Formula  System  Functional  Remark  Core-level Cu 2p3/2 binding energy (from the Fermi level, calibrated to one measured line) [eV]  Core-level Cu 2p3/2 binding-energy shift (relative to the substrate's own line) [eV]
clean Cu(111) surface  surface Cu atom (bonded to 9 Cu, and to Si of the adsorbate; 0.1 Å above the adsorbate-free surface's top heavy atom; one of 3 alike) beside the adsorbed product of the step SiHMe3 → SiMe3* + H*, coverage 1.14 × 10¹⁴ cm⁻²  PBEsol ΔSCF on r2SCAN+rVV10 geometries  its lab check passed, but had no case like this; the product may have lower forms  932.73  -0.08